{"compound": "β-Si3N4", "space_group": "P63/m", "system": "at 15 GPa", "method": "GFN1-xTB (tight binding)", "lowest zone-centre optic mode frequency (negative when imaginary) [cm⁻¹]": 126.1}
{"compound": "orthorhombic GeSi₅", "space_group": "Imm2", "method": "PBEsol", "lowest zone-centre optic mode frequency (negative when imaginary) [cm⁻¹]": 112.0}